Calculated properties

| crystal | case | theory | remark | mean Ni-Ru bond length between added atoms and the substrate [Å] | mean Si-Ru bond length between added atoms and the substrate [Å] |
|---|---|---|---|---|---|
| Si-terminated fluorite NiSi2(111) under a thin melt-quenched Ru layer | layer of 30 atoms per nm², mean of 2 samples, cut with its top layer 0.78 Å above the next (Ni) layer, 151 Å² surface cell | r²SCAN | a learned potential made the layer | 2.77 | 2.49 |